Compound, System, Functional, Remark, Result
isolated neutral Li–Pd atom pair, "lowest electronic state obtained, classical binary collision, repulsive part of the potential only, energy in the centre-of-mass frame", scalar-relativistic CCSD(T), not checked against measurements, momentum-transfer cross section (at 100 eV) 1.91 Å²; momentum-transfer cross section (at 300 eV) 1.02 Å²; momentum-transfer cross section (at 1000 eV) 0.449 Å²; momentum-transfer cross section (at 3000 eV) 0.179 Å²
isolated neutral Cu–Rh atom pair, "lowest electronic state obtained, classical binary collision, repulsive part of the potential only, energy in the centre-of-mass frame", scalar-relativistic MP2, not checked against measurements, momentum-transfer cross section (at 100 eV) 3.94 Å²; momentum-transfer cross section (at 300 eV) 2.52 Å²; momentum-transfer cross section (at 1000 eV) 1.41 Å²
an isolated pair of neutral C and S atoms, "lowest electronic state found, classical scattering by the repulsive part of the potential, by centre-of-mass energy", scalar-relativistic ωB97M-V, not checked against measurements, momentum-transfer cross section (at 100 eV) 1.96 Å²; momentum-transfer cross section (at 300 eV) 1.01 Å²; momentum-transfer cross section (at 1000 eV) 0.407 Å²
isolated neutral As–Rb atom pair, "lowest electronic state obtained, classical binary collision, repulsive part of the potential only, energy in the centre-of-mass frame", scalar-relativistic r2SCAN, not checked against measurements, momentum-transfer cross section (at 100 eV) 4.52 Å²; momentum-transfer cross section (at 300 eV) 2.71 Å²; momentum-transfer cross section (at 1000 eV) 1.45 Å²; momentum-transfer cross section (at 3000 eV) 0.760 Å²
isolated neutral P–Xe atom pair, "lowest electronic state obtained, classical binary collision, repulsive part of the potential only, energy in the centre-of-mass frame", scalar-relativistic Hartree-Fock, not checked against measurements, momentum-transfer cross section (at 100 eV) 4.81 Å²; momentum-transfer cross section (at 300 eV) 2.74 Å²; momentum-transfer cross section (at 1000 eV) 1.35 Å²; momentum-transfer cross section (at 3000 eV) 0.635 Å²
isolated neutral Nb–Bi atom pair, "lowest electronic state obtained, classical binary collision, repulsive part of the potential only, energy in the centre-of-mass frame", scalar-relativistic CCSD(T), "not checked against measurements; less sure, as one determinant describes the pair poorly", momentum-transfer cross section (at 100 eV) 5.91 Å²; momentum-transfer cross section (at 300 eV) 3.74 Å²; momentum-transfer cross section (at 1000 eV) 2.11 Å²; momentum-transfer cross section (at 3000 eV) 1.17 Å²
isolated neutral Li–Ni atom pair, "lowest electronic state obtained, classical binary collision, repulsive part of the potential only, energy in the centre-of-mass frame", scalar-relativistic ωB97M-V, not checked against measurements, momentum-transfer cross section (at 100 eV) 1.42 Å²; momentum-transfer cross section (at 300 eV) 0.730 Å²; momentum-transfer cross section (at 1000 eV) 0.301 Å²; momentum-transfer cross section (at 3000 eV) 0.117 Å²
an isolated pair of neutral N and Ar atoms, "lowest electronic state found, classical scattering by the repulsive part of the potential, by centre-of-mass energy", scalar-relativistic MP2, not checked against measurements, momentum-transfer cross section (at 100 eV) 2.06 Å²; momentum-transfer cross section (at 300 eV) 1.18 Å²; momentum-transfer cross section (at 1000 eV) 0.484 Å²; momentum-transfer cross section (at 3000 eV) 0.189 Å²
isolated neutral Zn–Ga atom pair, "lowest electronic state obtained, classical binary collision, repulsive part of the potential only, energy in the centre-of-mass frame", scalar-relativistic CCSD(T), "not checked against measurements; less sure, as one determinant describes the pair poorly", momentum-transfer cross section (at 300 eV) 2.31 Å²
isolated neutral Ge–Ag atom pair, "lowest electronic state obtained, classical binary collision, repulsive part of the potential only, energy in the centre-of-mass frame", scalar-relativistic Hartree-Fock, not checked against measurements, momentum-transfer cross section (at 100 eV) 4.44 Å²; momentum-transfer cross section (at 300 eV) 2.89 Å²; momentum-transfer cross section (at 1000 eV) 1.56 Å²; momentum-transfer cross section (at 3000 eV) 0.827 Å²
an isolated pair of neutral In and Ba atoms, "lowest electronic state found, classical scattering by the repulsive part of the potential, by centre-of-mass energy", scalar-relativistic r2SCAN, not checked against measurements, momentum-transfer cross section (at 100 eV) 5.92 Å²; momentum-transfer cross section (at 300 eV) 3.71 Å²; momentum-transfer cross section (at 1000 eV) 2.10 Å²; momentum-transfer cross section (at 3000 eV) 1.12 Å²
an isolated pair of neutral Rh and Te atoms, "lowest electronic state found, classical scattering by the repulsive part of the potential, by centre-of-mass energy", scalar-relativistic Hartree-Fock, not checked against measurements, momentum-transfer cross section (at 100 eV) 5.43 Å²; momentum-transfer cross section (at 300 eV) 3.54 Å²; momentum-transfer cross section (at 1000 eV) 1.97 Å²; momentum-transfer cross section (at 3000 eV) 1.07 Å²
an isolated pair of neutral F and Sr atoms, "lowest electronic state found, classical scattering by the repulsive part of the potential, by centre-of-mass energy", scalar-relativistic ωB97M-V, not checked against measurements, momentum-transfer cross section (at 100 eV) 2.77 Å²; momentum-transfer cross section (at 300 eV) 1.68 Å²; momentum-transfer cross section (at 1000 eV) 0.826 Å²; momentum-transfer cross section (at 3000 eV) 0.369 Å²
an isolated pair of neutral Al and Zr atoms, "lowest electronic state found, classical scattering by the repulsive part of the potential, by centre-of-mass energy", scalar-relativistic MP2, "not checked against measurements; less sure, as one determinant describes the pair poorly", momentum-transfer cross section (at 100 eV) 3.84 Å²; momentum-transfer cross section (at 300 eV) 2.17 Å²; momentum-transfer cross section (at 1000 eV) 1.04 Å²; momentum-transfer cross section (at 3000 eV) 0.488 Å²
an isolated pair of neutral Cu and Cs atoms, "lowest electronic state found, classical scattering by the repulsive part of the potential, by centre-of-mass energy", scalar-relativistic MP2, not checked against measurements, momentum-transfer cross section (at 100 eV) 4.41 Å²
isolated neutral S–Zn atom pair, "lowest electronic state obtained, classical binary collision, repulsive part of the potential only, energy in the centre-of-mass frame", scalar-relativistic r2SCAN, not checked against measurements, momentum-transfer cross section (at 100 eV) 3.04 Å²; momentum-transfer cross section (at 300 eV) 1.81 Å²; momentum-transfer cross section (at 1000 eV) 0.958 Å²; momentum-transfer cross section (at 3000 eV) 0.453 Å²
isolated neutral Se–Zr atom pair, "lowest electronic state obtained, classical binary collision, repulsive part of the potential only, energy in the centre-of-mass frame", scalar-relativistic ωB97M-V, not checked against measurements, momentum-transfer cross section (at 100 eV) 4.68 Å²; momentum-transfer cross section (at 300 eV) 2.86 Å²; momentum-transfer cross section (at 1000 eV) 1.50 Å²; momentum-transfer cross section (at 3000 eV) 0.803 Å²
isolated neutral Ne–Fe atom pair, "lowest electronic state obtained, classical binary collision, repulsive part of the potential only, energy in the centre-of-mass frame", scalar-relativistic LDA, not checked against measurements, momentum-transfer cross section (at 100 eV) 2.48 Å²; momentum-transfer cross section (at 300 eV) 1.37 Å²; momentum-transfer cross section (at 1000 eV) 0.657 Å²; momentum-transfer cross section (at 3000 eV) 0.301 Å²
isolated neutral K–Sn atom pair, "lowest electronic state obtained, classical binary collision, repulsive part of the potential only, energy in the centre-of-mass frame", scalar-relativistic CCSD(T), not checked against measurements, momentum-transfer cross section (at 100 eV) 4.71 Å²; momentum-transfer cross section (at 300 eV) 2.74 Å²; momentum-transfer cross section (at 1000 eV) 1.41 Å²; momentum-transfer cross section (at 3000 eV) 0.693 Å²
isolated neutral Hg–Bi atom pair, "lowest electronic state obtained, classical binary collision, repulsive part of the potential only, energy in the centre-of-mass frame", scalar-relativistic PBE0, not checked against measurements, momentum-transfer cross section (at 100 eV) 6.32 Å²; momentum-transfer cross section (at 300 eV) 4.24 Å²; momentum-transfer cross section (at 1000 eV) 2.51 Å²; momentum-transfer cross section (at 3000 eV) 1.44 Å²
isolated neutral O–Se atom pair, "lowest electronic state obtained, classical binary collision, repulsive part of the potential only, energy in the centre-of-mass frame", scalar-relativistic CCSD(T), not checked against measurements, momentum-transfer cross section (at 100 eV) 2.50 Å²; momentum-transfer cross section (at 300 eV) 1.50 Å²; momentum-transfer cross section (at 1000 eV) 0.701 Å²; momentum-transfer cross section (at 3000 eV) 0.313 Å²
an isolated pair of neutral Ar and Fe atoms, "lowest electronic state found, classical scattering by the repulsive part of the potential, by centre-of-mass energy", scalar-relativistic PBE0, not checked against measurements, momentum-transfer cross section (at 100 eV) 3.11 Å²; momentum-transfer cross section (at 300 eV) 1.81 Å²; momentum-transfer cross section (at 1000 eV) 0.949 Å²; momentum-transfer cross section (at 3000 eV) 0.448 Å²
an isolated pair of neutral Ba and W atoms, "lowest electronic state found, classical scattering by the repulsive part of the potential, by centre-of-mass energy", scalar-relativistic ωB97M-V, not checked against measurements, momentum-transfer cross section (at 100 eV) 5.76 Å²; momentum-transfer cross section (at 300 eV) 3.77 Å²; momentum-transfer cross section (at 1000 eV) 2.17 Å²; momentum-transfer cross section (at 3000 eV) 1.22 Å²
isolated neutral Y–Ba atom pair, "lowest electronic state obtained, classical binary collision, repulsive part of the potential only, energy in the centre-of-mass frame", scalar-relativistic PBE0, not checked against measurements, momentum-transfer cross section (at 100 eV) 5.93 Å²; momentum-transfer cross section (at 300 eV) 3.63 Å²; momentum-transfer cross section (at 1000 eV) 1.92 Å²; momentum-transfer cross section (at 3000 eV) 1.03 Å²
an isolated pair of neutral O and As atoms, "lowest electronic state found, classical scattering by the repulsive part of the potential, by centre-of-mass energy", scalar-relativistic MP2, not checked against measurements, momentum-transfer cross section (at 100 eV) 2.46 Å²; momentum-transfer cross section (at 300 eV) 1.46 Å²; momentum-transfer cross section (at 1000 eV) 0.680 Å²; momentum-transfer cross section (at 3000 eV) 0.305 Å²
an isolated pair of neutral Be and Ru atoms, "lowest electronic state found, classical scattering by the repulsive part of the potential, by centre-of-mass energy", scalar-relativistic MP2, not checked against measurements, momentum-transfer cross section (at 100 eV) 2.13 Å²; momentum-transfer cross section (at 300 eV) 1.18 Å²; momentum-transfer cross section (at 1000 eV) 0.533 Å²; momentum-transfer cross section (at 3000 eV) 0.223 Å²
isolated neutral Si–Sb atom pair, "lowest electronic state obtained, classical binary collision, repulsive part of the potential only, energy in the centre-of-mass frame", scalar-relativistic ωB97M-V, not checked against measurements; the basis may hold a barely bound electron too tightly, momentum-transfer cross section (at 3000 eV) 0.591 Å²
an isolated pair of neutral Ca and In atoms, "lowest electronic state found, classical scattering by the repulsive part of the potential, by centre-of-mass energy", scalar-relativistic r2SCAN, not checked against measurements, momentum-transfer cross section (at 100 eV) 4.55 Å²; momentum-transfer cross section (at 300 eV) 2.67 Å²; momentum-transfer cross section (at 1000 eV) 1.40 Å²; momentum-transfer cross section (at 3000 eV) 0.700 Å²
an isolated pair of neutral Ga and Nb atoms, "lowest electronic state found, classical scattering by the repulsive part of the potential, by centre-of-mass energy", scalar-relativistic ωB97M-V, not checked against measurements, momentum-transfer cross section (at 100 eV) 4.25 Å²; momentum-transfer cross section (at 300 eV) 2.62 Å²; momentum-transfer cross section (at 1000 eV) 1.43 Å²; momentum-transfer cross section (at 3000 eV) 0.769 Å²
an isolated pair of neutral C and Rb atoms, "lowest electronic state found, classical scattering by the repulsive part of the potential, by centre-of-mass energy", scalar-relativistic MP2, not checked against measurements, momentum-transfer cross section (at 100 eV) 2.59 Å²; momentum-transfer cross section (at 300 eV) 1.45 Å²; momentum-transfer cross section (at 1000 eV) 0.645 Å²; momentum-transfer cross section (at 3000 eV) 0.274 Å²
an isolated pair of neutral Ne and Rh atoms, "lowest electronic state found, classical scattering by the repulsive part of the potential, by centre-of-mass energy", scalar-relativistic Hartree-Fock, not checked against measurements, momentum-transfer cross section (at 100 eV) 3.21 Å²; momentum-transfer cross section (at 300 eV) 1.85 Å²; momentum-transfer cross section (at 1000 eV) 0.926 Å²; momentum-transfer cross section (at 3000 eV) 0.436 Å²
isolated neutral Ne–Ru atom pair, "lowest electronic state obtained, classical binary collision, repulsive part of the potential only, energy in the centre-of-mass frame", scalar-relativistic LDA, not checked against measurements, momentum-transfer cross section (at 100 eV) 3.07 Å²; momentum-transfer cross section (at 300 eV) 1.78 Å²; momentum-transfer cross section (at 1000 eV) 0.911 Å²; momentum-transfer cross section (at 3000 eV) 0.428 Å²